When a defect pair of O at the N position and Mn at the Ga position in wurtzite GaN (charge 0, spin 5/2, about Cs symmetry, nucleus: Mn with 3 N at 2.05 Å and 1 O at 2.16 Å, part of the defect and with the most spin) is calculated with PBEsol on HSE06 geometries (remark: transition-metal guests' couplings missed their lab check; the orbital term is left out, and may be large), the isotropic ⁵⁵Mn hyperfine coupling a is -74.6 MHz and the axial ⁵⁵Mn hyperfine coupling b (A∥ = a + 2b) is -1.73 MHz.